[r2SCAN+rVV10] rock salt nickel(II) oxide: net spin moment = 0.0 μ_B/atom
[r2SCAN meta-GGA] Ni3Sn-type Mn₃Sn(11-20): workfunction = 4.1 eV
[r2SCAN meta-GGA] Y₄Ga₂O(010) (P2₁/m, monoclinic): workfunction = 2.4 eV
[r2SCAN+rVV10] Sc₂MoO₆ (P321, trigonal): shear modulus = 70 GPa, modulus of elasticity = 186 GPa
[r2SCAN meta-GGA] Sr₂LaAgF₈ (I4/mmm, tetragonal): lattice thermal conductivity along the a axis at 300 K from the Boltzmann transport equation with r2SCAN = 2.43 W/mK, κph(300 K) parallel to b from the Peierls–Boltzmann equation at the r²SCAN level = 2.43 W/mK, c-axis lattice thermal conductivity at 300 K from the Boltzmann transport equation with r2SCAN = 2.55 W/mK, r2SCAN BTE mean free path Λ50 at 50% thermal conductivity accumulation at 300 K = 23.5 nm, average LTC at 300 K excluding isotope scattering, from r2SCAN Boltzmann transport calculations = 2.47 W/mK, four-phonon (4ph) share of scattering among the phonons responsible for heat transport at 300 K from the Peierls–Boltzmann equation in r2SCAN = 17.0 %
[r2SCAN meta-GGA] MgZrO3 (R3c): enthalpy of formation = -3.4 eV per atom
[r2SCAN+rVV10] MgTiIn2 (P4/mmm): average volume per atom = 20 Å3/atom
[r2SCAN meta-GGA] YZr₂Sn (Cmcm, orthorhombic): Ep,mid/Ep,max of the three principal plasma energies = 0.73, solar absorptivity of a planar surface = 45 %, T_vis (daylight, 200 nm thick film) = 0.00 %, plasmonic quality factor −ε1/ε2 at 555 nm = 0.00, reflectivity R(λ = 555 nm) = 53 %, polarization contrast in reflectance at 555 nm = 7 points